crystal; symmetry; system; method; result
trigonal GaAl₃N₄; P3m1; point defect Ga_{Al}⁰ (site 1 of 3), +3% biaxial (0001) strain, 32-atom supercell, elemental reference states; PET-OMat-S (machine-learned potential); formation energy 1.8 eV
trigonal Ca₂AsCl; P3m1; -; PBEsol; "lattice constant a 4.313 Å; lattice constant c 7.229 Å"
rhombohedral TiGaO₃; R3c; -; MACE-MPA-0 (machine-learned potential); volume 11 Å³/atom
rhombohedral Ga₂Al₃AsSb₄; R3m; -; PBEsol+D3; mean electron effective mass 0.10 m_e